First-principles data

Crystal; Space group; Theory; Shear modulus μ [GPa]; Young's modulus E [GPa]
hexagonal osmium iridium boride (Os5Ir2B7); P-6m2, No. 187; DFT-r2SCAN; 180.9; 465
tetragonal intermetallic Mn3Fe4Co; I4/mmm, No. 139; DFT-r2SCAN; 83; 210
CoPdZn2; P4/mmm; DFT-r2SCAN; 54; 145
black dioptase (CuSiO3); R-3; r²SCAN+U+rVV10; 34; 91
tetragonal palladium silicide (Pd3Si); I-4, No. 82; DFT-r2SCAN; 34; 97
FeThN2; P4/mmm; DFT-r2SCAN; 105; 267
orthorhombic C1 Fe2 Lu1 Si1; Cmcm, No. 63; DFT-r2SCAN; 85; 215
tetragonal manganese iron platinum boride (MnFe3PtB4); P4_2mc, No. 105; DFT-r2SCAN; 139; 349